| Formula | Symmetry | Case | Functional | Specific surface energy [J m⁻²] | experiment |
|---|---|---|---|---|---|
| Al2MgO4 spinel | Fd-3m, No. 227 | (1 0 0) face | r2SCAN meta-GGA | 1.41 | Al2MgO4 (spinel, Fd-3m): mean surface energy 1.8 J/m² (surface enthalpy, average over faces, derived indirectly, oxide melt solution calorimetry) |
| triclinic Se16Ti2V9 | P-1, No. 2 | (0 1 0) face | DFT (PBEsol) | 0.77 | - |
| orthorhombic MgN2Ti | Pmc21, No. 26 | (1 1 0) face | r2SCAN meta-GGA | 1.47 | - |
| monoclinic S24SiZn23 | Cm, No. 8 | (3 1 -2) face | r2SCAN meta-GGA | 0.60 | - |